Calculated properties

BaPd2CSe (P4mm) by PBEsol → volume per atom 19 Å^3/atom
Ba4AlSn3 (Pmm2) by PBE → DOS within ~0.2 eV of EF 0.581 states/eV per atom